Within one-shot HSE06 on r2SCAN+rVV10 orbitals and geometries, a free-standing (-101) slab of monoclinic (P21/c) HfO2 with 8 cation layers (with 1 × (O replaced by 2 Cl) on each face per 35 Å² cell) (remark: not checked against measurements; the k-mesh can miss a band edge) is found to have an IP (average of both sides) of 9.08 eV, a mean of the top- and bottom-surface EAs of 3.82 eV and a theoretical E_gap (counting any surface states) of 5.25 eV.
The band of the bend of OH bonded to two Al (the 2nd highest in wavenumber of 3 such; 2 modes per cell) at the reacting site before the step O-H* + SiMe3(NMe2) → O-SiMe3* + HNMe2 on OH-terminated α-Al2O3(0001) with 15.3 bridging OH nm⁻² (1.4 nm² cell) was studied in r2SCAN+rVV10 (remark: not checked against measurements; less sure, as it couples to atoms that were held), where its IR intensity per cell with the field normal to the surface equals 4.8 km/mol.
The (021) surface of ScSi [Cmcm] (outer planes as cut: Sc/Si/Si/Sc at depths of 0.0/1.1/1.6/2.8 Å, axes: 4.0 × 9.9 × 3.7 Å) was studied in optB88-vdW//rev-vdW-DF2 (remark: not checked against measurements), where its surface energy σ equals 1.96 J m⁻².
the reaction of the HF2⁻ anion with SiH(GeH3)(SiH3)–GeH3 (model compound for SiGe) that cleaves the Si–Ge linkage in water (3 further explicit waters, etchant at 1 mol/L, associative path) was studied in ωB97M-V/SMD//B3LYP-D4 (remark: this method missed its lab check; the change with temperature is unreliable; ωB97M-V's barriers for Ge and SiGe are far above those from measured etch rates), where its free energy of activation ΔG_act (80 °C, max. rise from reactants or any prior minimum) equals 104.5 kJ mol⁻¹ and its base-10 logarithm of the per-bond Eyring rate in s⁻¹ at 80 °C and an etchant concentration of 1 mol L⁻¹ equals -2.6.
Within transition-state theory on r2SCAN+rVV10, the reaction H2O(g) → OH* + H* (dissociative adsorption; OH goes to the Si atom and H to the C atom) at an atom of a step's edge and a top atom bonded to it (bare Si and bare C) on 4H-SiC(000-1) with single-bilayer steps and hydrogen passivation everywhere but the reaction site (2.62 nm² cell) (remark: this method missed its lab check on barriers) is found to have a lg(r/s⁻¹) per free surface site, gas → TS, 1 Torr, 1600 °C of 4.6 and a log10 k (s⁻¹) for barrier crossing from the adsorbed state, 1600 °C of 12.7.
Within r2SCAN ΔSCF, the Al_Zn–F_i complex in GaInO4Zn [P2/m, #10] (Ga and Zn ordered in rows, charge 0, atom: F with 1 Al at 1.83 Å, 1 Ga at 1.90 Å, 1 Zn at 2.11 Å and 3 O at 2.28 to 2.33 Å, part of the defect) (remark: such values missed their lab check, which had only other elements) is found to have a F 1s XPS chemical shift vs. F on the O site (q = +1) of -0.58 eV, a F 1s initial-state CLS vs. F_O (q = +1) of -1.19 eV and a final-state screening term in ΔE_B(F 1s) relative to F_O(q = +1) of 0.61 eV.
Within scalar-relativistic MP2, the argon–copper neutral-atom pair in isolation (lowest electronic state found, relative to the separate atoms) (remark: not checked against measurements) is found to have an E_int at R = 0.2 Å of 9827.1 eV, an E_int at R = 0.25 Å of 6103.7 eV, an E_int at R = 0.3 Å of 3929.8 eV, an E_int at R = 0.35 Å of 2639.0 eV, an E_int at R = 0.4 Å of 1851.5 eV and an E_int at R = 0.45 Å of 1350.6 eV.
Within r2SCAN+rVV10, sphalerite-type ZnO with Be occupying 41.7% of the cation sublattice (stress-free, one quasi-random Zn28Be20O48 cell) is found to have a Q_Bader(Zn), mean of 1.27 e, a Q_Bader(Be), mean of 1.76 e and a Q_Bader(O), mean of -1.48 e.
An ordered monolayer of the carboxylic acid C13H26O2 (R-COOH → RCOO* + ½ H2, R = dodecyl) on clean (100) facet of TiN (4.48 molecules per nm², 2 per cell) was studied in optB88-vdW on rev-vdW-DF2 geometries (remark: not checked against measurements), where its grafting energy per molecule from the vapour onto the ungrafted surface (favourable when negative) equals -3.83 eV.
Dimethylbis(methylcyclopentadienyl)hafnium adsorbed on amorphous TiO2 surface with an OH density of 4.1 nm⁻² (1.46 nm² cell, gas at 10 Pa) was studied in transition-state theory on ωB97M-V//r2SCAN+rVV10 (remark: not checked against measurements; one patch of a glass that a learned potential made), where its log10 of the equilibrium fractional coverage of the molecular (non-dissociated) precursor state at 250 °C, ignoring its reactions equals -2.7.
polar orthorhombic (Pca21) ZrO2 with Y on 6.25% of the cation sites, Ce on 3.12% of the cation sites and compensating vacancies on 1.56% of the O sites (stress-free, one quasi-random Zr29Y2CeO63 cell, uniform polarization reversal through the tetragonal structure) was studied in r2SCAN+rVV10 (remark: this method missed its lab check; real films switch at far lower fields), where its intrinsic coercive field from the maximum slope of the switching path, forward equals 7.3 MV/cm and its intrinsic coercive field from the maximum slope of the switching path, backward equals 5.0 MV/cm.
Within r2SCAN+rVV10, the reaction C4H9S* + H* → BuSH at a full inhibitor layer of butanethiol (bound by BuSH + OH* → C4H9S* + H2O; 3.0 per nm²) on hydroxylated m-ZrO2(-111) with 4.5 bridging OH/nm² (1.33 nm² cell) (remark: this method missed its lab check on layers' densities and losses) is found to have a kinetic barrier of 0.94 eV, a ΔE_r (products adsorbed on the surface) of 0.92 eV, a reaction energy to the separated products of 2.00 eV and an energy required to desorb the gaseous product of 1.08 eV.
gas-phase fragmentation of the POCl⁻ anion to PCl⁻ and atomic oxygen was studied in ωB97M-V//ωB97X-D3(BJ) (remark: not checked against measurements), where its dissociation energy at 0 K equals 6.73 eV.
Within DD-PBE0 on HSE06 geometries, the B_Si–S_Si complex in Si (charge 0, spin 1/2, about C3v symmetry, nucleus: Si with 4 Si at 2.35 to 2.36 Å, 3.41 Å from the atom with the most spin, mean of 3 alike) (remark: probably depends on the cell's size) is found to have a spin density integrated over the atom's Voronoi cell of 0.020 electrons.
Within harmonic transition-state theory on r2SCAN+rVV10//rev-vdW-DF2, SiH2* dissociation to SiH* + H* on the NiSi(111) surface exposing both Ni and Si (remark: the same calculation in rev-vdW-DF2 missed its lab check on barriers; the saddle has no imaginary mode on a rigid slab; the surface itself rearranges) is found to have a log10(k_1/s⁻¹), forward step, T = 200 °C of 10.1, a log10(k_1/s⁻¹), forward step, T = 300 °C of 10.5, a log10(k_1/s⁻¹), forward step, T = 400 °C of 10.8 and a log10 k_b (s⁻¹ per site, unit coverages) at 300 °C of 0.5.
Within CCSD(T) with measured sublimation enthalpies and rev-vdW-DF2's formation energy of the solid, the reaction NbCp(CO)4(g) + Si2H6(g) → NbSi2(s) + 5/3 CH3CCH(g) + 4 CO(g) + 13/6 H2(g) is found to have an enthalpy of reaction at 298 K of 1.84 eV.